Simulation summary

ZnC2Se2 [Pc], -1.2% (010) biaxial strain by PBE+D2 => calculated band gap 0.00 eV
CdZnIn4O8 [F-43m], at 20 GPa by PBEsol => electron effective mass 0.21 electron masses
Al4NPSb2 [R3m] by PBE => density of states within about 0.2 eV of the Fermi level 0.168 states/eV per atom
GeSi3O8 [C2], under uniaxial strain of -2% in the [001] direction by B3LYP => calculated band gap 6.94 eV
FeCoNi2 [Pmm2] by PBE => density of states within about 0.2 eV of the Fermi level 0.747 states/eV per atom, spin polarisation near the Fermi level -59.39 %, largest spin moment on one atom 2.866 μB
AlBN2 [P-6m2], at 1.5 GPa by LDA (VWN) => calculated smallest direct gap 2.167 eV
Zr2HfO6 [P-3m1], at 7.5 GPa by PBE => volume 10.8 Å³ per atom
wurtzite AlSb by PBE => shear modulus (Hill average) 28.18 GPa, Young's modulus (Hill average) 71.04 GPa, elastic constant C11 90.90 GPa, elastic constant C12 33.13 GPa, elastic constant C13 23.16 GPa; vs measured: AlSb (F-43m): Young's modulus 83 GPa (polycrystal, 298 K); AlSb (zincblende, F-43m): shear modulus 31.1 GPa (isotropic polycrystal average)
MoCo2 [Fd-3m], under uniaxial strain of +1.5% in the [001] direction by EAM (force field) => volume 13.1 Å³ per atom
ZrNb2MoN4 [P2/m], under uniaxial strain of -1.6% in the [010] direction by PBEsol => density of states within about 0.2 eV of the Fermi level 0.279 states/eV per atom, energy relative to the unstrained cell 3.205 meV/atom, uniaxial stress, positive in tension -5.895 GPa
TaNbO5 [Pmn21], +3% equibiaxial strain in (001), other strain components zero by LDA => hole mass (harmonic mean over directions) 2.239 m_e, mean in-plane stress, positive in tension 10.96 GPa
AlHO2, 2D sheet by PW91 (remark: doubtful) => lowest optical phonon at the zone centre (negative if imaginary) 106.8 cm⁻¹